Simulation summary

[DFT-PBEsol] InGaAl2O6 in Cm, Si substituting for In, 1 in 4: substitutional energy = -1.34 eV
[rVV10] HgSnSeTe in Pm, no. 6, Ga_Hg (next to 1 Se and 5 Te), under -1.6% of biaxial strain in the (100) plane ({100} on the underlying tetragonal axes), 1 in 8: substitutional energy = -0.50 eV